Simulation summary

Task: estimate the PBE0-D3(BJ) on r²SCAN+rVV10 geometries result for the reaction Ge-S + H2O → Ge-OH + H-S of one molecule with one Ge-S bond in amorphous GeS2 (at one 2.22 Å bond picked as typical, with the attacked Ge bonded to 4 S, and the leaving S to 2 Ge at an angle of 100° to the bond) (remark: barely checked against measurements; a learned potential made the glass; probably about 0.2 eV too low, to judge by coupled cluster on molecules; a higher saddle may lie on the way).
Answer: transition-state energy relative to the gas-phase molecule and pristine glass 0.80 eV and Ea (from the molecule's lowest state next to the bond) 1.08 eV

Task: estimate the ωB97M-V//ωB97X-D3(BJ) result for the gas-phase dissociation GeCl3(StBu)⁻ → GeCl2(StBu)⁻ + Cl (remark: not checked against measurements).
Answer: ΔE_diss(0 K) 2.01 eV

Q: What does rev-vdW-DF2//r²SCAN+rVV10 give for the reaction N-H* + Ru(EtCp)(dmpd) → N-Ru(EtCp)* + Hdmpd (Ru(EtCp)(dmpd) = (2,4-dimethylpentadienyl)(ethylcyclopentadienyl)ruthenium) on NH₂/NH-terminated amorphous Si₃N₄ (4.3 NH₂/nm², 4.3 NH/nm²) (1.16 nm² surface unit cell) (remark: r2SCAN+rVV10 missed its lab check on barriers; crowded by its periodic images; its edge-sharing tetrahedra may be unusually reactive; one patch of a glass that a learned potential made; the saddle may be that of another motion; the slab has a lower form)?
A: The activation barrier from the adsorbed state is 1.25 eV and the transition-state energy relative to the separated reactants is 0.41 eV.

Q: What does RPBE//r²SCAN+rVV10 give for the reaction O-Si(nPr)(OMe)2* + H2O → O-Si(nPr)(OH)(OMe)* + MeOH (co-reactant's ligand exchange; following O-H* + Si(nPr)(OMe)3 → O-Si(nPr)(OMe)2* + MeOH; the grafted Si is bonded to one O of the surface) on OH-terminated α-cristobalite SiO₂(101), 4.9 single SiOH/nm² (surface cell area 1.63 nm²) (remark: not checked against measurements)?
A: The adsorption energy prior to reaction, negative for binding is -0.33 eV, the reaction energy ΔE, separated reactants → separated products is -0.12 eV, the reaction energy from separated reactants to separated products, best site found is -0.16 eV, the E(adsorbed products) − E(separated reactants), before desorption is -0.12 eV and the desorption energy of the gaseous product is 0.00 eV.

Q: What does rev-vdW-DF2 give for the elementary step CCHCHCHC* + O* → CCHCHCC* + OH* on Ru(10-15) (remark: this method missed its lab check)?
A: The activation barrier from reactants adsorbed at infinite separation is 1.84 eV.

Q: What does ωB97M-V//ωB97X-D3(BJ) give for the ionizing collision of an electron with a free SiF₂(OH)₂ molecule producing SiF(OH)₂ + F⁺ + 2e (remark: not checked against measurements)?
A: The thermochemical threshold at 0 K is 24.49 eV.

Task: estimate the r²SCAN result for interstitial H in amorphous InGaZnO4 of low density (5.53 g/cm³) (168-atom sample no. 4) (remark: a learned potential made the glass; not checked against measurements).
Answer: average energy across every O site relative to the most stable form found, +1 charge state 0.91 eV and σ(E) across all O sites at charge +1 0.40 eV

Task: estimate the HSE06-D3(BJ)//r²SCAN+rVV10 with a ωB97M-V cluster correction result for the etch step (*Si)2SiCl2 → the surface without it + SiCl2(g) (SiCl2 leaving; once the site has reacted with 1 HCl) on Si(100)-(2×1), with one Cl on each dimer atom (1.18 nm² cell) (remark: r2SCAN+rVV10 missed its lab check on barriers; includes the strain of a crowded layer).
Answer: Ea 2.61 eV, activation energy of the reverse reaction, measured from the adsorbed products 0.34 eV and overall barrier including desorption (largest rise from any state to a later one) 2.93 eV